compound & space group & theory & remark & energy of mixing from Sc2AsTe and Y2AsTe in the R-3m structure [meV/atom] \\
\hline
Y$_{5}$ScAs$_{3}$Te$_{3}$ & Cm & rMS-RPBEl & doubtful: it includes the strain energy of another functional's geometry & 6.584 \\
Y$_{2}$Sc$_{4}$As$_{3}$Te$_{3}$ & P$\bar{1}$ & r²SCAN+D3(BJ)-ATM+SOC & doubtful: it includes the strain energy of another functional's geometry & 16.02 \\